WMoS2Se2 in Pm; PBE+D3(BJ) (remark: doubtful); effective mass of electrons 0.57 mₑ